Simulation summary

When a neutral Ni vacancy (11-fold site) in HfNi6Si4 (P-6m2) (33-atom cell) is calculated with HSE12s (remark: doubtful: the average over energy may be far from the value at the Fermi level itself, and can even change the other way), the electronic density of states near the Fermi level (within about 0.4 eV) is 0.367 states/eV per atom.

We ran AM05 on the neutral palladium vacancy (VPd) (site 3 of 4) in YNb$_{2}$Pd$_{9}$ (No. 139) (24-atom supercell) and found that its electronic density of states near the Fermi level (within about 0.4 eV) is 0.480 states/eV per atom.

When a substitutional ruthenium impurity at the zirconium site (RuZr) in AlB2-type ZrB$_{2}$ (on 1 of 8 sublattice sites) is calculated with OFR2, the electronic density of states near the Fermi level (within about 0.4 eV) is 0.236 states/eV per atom.

When the neutral titanium vacancy (VTi) (next to 12 Ti) in Ti$_{4}$Zn (No. 139) (25-atom supercell) is calculated with HSE12s, the electronic density of states near the Fermi level (within about 0.4 eV) is 0.779 states/eV per atom.

We ran r2SCAN+rVV10 on NiCu$_{2}$Al$_{3}$ (No. 123) and found that its electronic density of states near the Fermi level (within about 0.4 eV) is 0.210 states/eV per atom.

We ran DFT-LDA on In$_{5}$Ga$_{2}$Te$_{5}$Se$_{2}$ (No. 1) and found that its electronic density of states near the Fermi level (within about 0.4 eV) is 0.413 states/eV per atom.

When Fe$_{5}$Pt$_{3}$ (No. 65) is calculated with DFT-LDA, the electronic density of states near the Fermi level (within about 0.4 eV) is 1.000 states/eV per atom, the spin polarization near E$_{F}$ is -46.87 % and the largest atomic spin magnetic moment is 2.814 μB.

We ran DFT (PBEsol) on a substitutional iron impurity at the cobalt site (FeCo) (3-fold site) in CoAg (No. 164) (x_Fe = 25%) and found that its electronic density of states near the Fermi level (within about 0.4 eV) is 0.980 states/eV per atom, its spin polarization near E$_{F}$ is -64.17 %, its total spin moment m$_{s}$ of the cell is 7.731 μB and its largest atomic spin magnetic moment is 2.641 μB.

We ran DFT (r2SCAN) on Ti$_{6}$Ta$_{2}$Mo (No. 147) and found that its electronic density of states near the Fermi level (within about 0.4 eV) is 1.032 states/eV per atom.

We ran HSE12s on Ru substituting for Pt in A15 Nb3Pt (Pm-3n) (25% Ru) and found that its electronic density of states near the Fermi level (within about 0.4 eV) is 0.759 states/eV per atom.

We ran DFT-LDA on a substitutional lead impurity at the aluminum site (PbAl) in La$_{6}$Al$_{2}$NO (No. 225) (on 1 of 8 sublattice sites) and found that its electronic density of states near the Fermi level (within about 0.4 eV) is 0.513 states/eV per atom.

When Chevrel phase CaMo$_{6}$S$_{8}$ is calculated with vdW-DF-cx, the electronic density of states near the Fermi level (within about 0.4 eV) is 0.529 states/eV per atom.

We ran r2SCAN+D3(BJ)-ATM on a substitutional palladium impurity at the rhodium site (PdRh) (next to 6 Rh and 6 Ru) in Ru$_{3}$RhPt (No. 156) (x_Pd = 16.7%) and found that its electronic density of states near the Fermi level (within about 0.4 eV) is 1.049 states/eV per atom.

We ran DFT (r2SCAN) on a substitutional gold impurity at the silver site (AuAg) in Ca$_{2}$AgIn (No. 225) (on 1 of 8 sublattice sites) and found that its electronic density of states near the Fermi level (within about 0.4 eV) is 0.589 states/eV per atom.

We ran DFT (r2SCAN) on a substitutional indium impurity at the silicon site (InSi) in Y$_{2}$Cu$_{3}$Si (No. 25) (on 1 of 4 sublattice sites) and found that its electronic density of states near the Fermi level (within about 0.4 eV) is 0.543 states/eV per atom.

When the neutral tellurium vacancy (VTe) (site 1 of 2) in Sc$_{6}$PTe$_{3}$Se$_{2}$ (No. 12) (36-atom supercell) is calculated with BLYP, the electronic density of states near the Fermi level (within about 0.4 eV) is 0.567 states/eV per atom.

When Nb3WAl2C2 (P3m1) is calculated with DFT (PBEsol), the electronic density of states near the Fermi level (within about 0.4 eV) is 0.374 states/eV per atom.

We ran hybrid DFT (HSE06) on a neutral zinc interstitial ($\mathrm{Zn_{i}}$) in Ag$_{6}$ZnGa (No. 123) (32-atom supercell) and found that its electronic density of states near the Fermi level (within about 0.4 eV) is 0.238 states/eV per atom.

We ran r2SCAN+SOC on the neutral hafnium vacancy (VHf) (next to 3 C and 1 N) in Hf$_{8}$C$_{3}$N$_{2}$ (No. 12) (26-atom supercell) and found that its electronic density of states near the Fermi level (within about 0.4 eV) is 0.373 states/eV per atom.

We ran HISS on Nb$_{6}$Mn$_{5}$Ru (No. 71) and found that its electronic density of states near the Fermi level (within about 0.4 eV) is 0.260 states/eV per atom.

We ran hybrid DFT (HSE06) on Mo substituting for Ti in beta-Ti3Au (Pm-3n) (1 in 24) and found that its electronic density of states near the Fermi level (within about 0.4 eV) is 0.580 states/eV per atom.

When Pb6S5 (C2/m) is calculated with DFT (PBEsol), the electronic density of states near the Fermi level (within about 0.4 eV) is 0.207 states/eV per atom, the Hill shear modulus is 19.09 GPa, the Young's modulus (Voigt–Reuss–Hill average) is 50.22 GPa, the VRH Poisson's ratio is 0.316, the longitudinal acoustic velocity (polycrystalline average) is 2.989 km s⁻¹ and the shear sound speed (polycrystalline) is 1.552 km s⁻¹.

We ran DFT (r2SCAN) on Ti$_{4}$AlSiC$_{2}$ (No. 187) and found that its electronic density of states near the Fermi level (within about 0.4 eV) is 0.374 states/eV per atom.

We ran OFR2 on delta′-NbN and found that its electronic density of states near the Fermi level (within about 0.4 eV) is 0.210 states/eV per atom.

When the neutral silicon vacancy (VSi) (next to 5 Si, 2 Ti, 2 W and 1 Zr) in ZrTiW$_{2}$Si$_{8}$ (No. 21) (24-atom supercell) is calculated with WC, the electronic density of states near the Fermi level (within about 0.4 eV) is 0.330 states/eV per atom.

When Ti$_{6}$RhNi$_{5}$ (No. 12) is calculated with BEEF-vdW, the electronic density of states near the Fermi level (within about 0.4 eV) is 1.168 states/eV per atom.

When a neutral titanium-on-copper antisite (TiCu) in TiCo$_{4}$Cu (No. 216) (24-atom supercell) is calculated with DFT-LDA, the electronic density of states near the Fermi level (within about 0.4 eV) is 1.374 states/eV per atom, the spin polarization near E$_{F}$ is -37.23 %, the total spin moment m$_{s}$ of the cell is 11.26 μB and the largest atomic spin magnetic moment is 0.841 μB.

We ran rVV10 on the neutral platinum vacancy (VPt) (site 3 of 3) in HfPt$_{3}$Se$_{6}$Te$_{2}$ (No. 156) (36-atom supercell) and found that its electronic density of states near the Fermi level (within about 0.4 eV) is 0.409 states/eV per atom.

We ran DFT (r2SCAN) on the neutral platinum vacancy (VPt) (site 3 of 5) in Ti$_{3}$MnPt$_{12}$ (No. 123) (32-atom supercell) and found that its electronic density of states near the Fermi level (within about 0.4 eV) is 0.472 states/eV per atom, its spin polarization near E$_{F}$ is 8.31 %, its total spin moment m$_{s}$ of the cell is 9.902 μB and its largest atomic spin magnetic moment is 4.305 μB.

When HfPd$_{5}$Zn (No. 123) is calculated with DFT (r2SCAN), the electronic density of states near the Fermi level (within about 0.4 eV) is 0.480 states/eV per atom.

When NbVC (No. 156) is calculated with DFT (PBEsol), the electronic density of states near the Fermi level (within about 0.4 eV) is 0.628 states/eV per atom.

When Pd3Ag2S (P4132) is calculated with BLYP, the electronic density of states near the Fermi level (within about 0.4 eV) is 0.339 states/eV per atom.